crystal & space group & functional & calculated bandgap energy [eV] \\
\hline
MgBe3Te4 & P-43m & HSE06 hybrid DFT & 2.85 \\